Ba₄S₅Se₃ (P1, No. 1) by MACE-MPA-0 (machine-learned potential) -> volume 32.1 Å³ per atom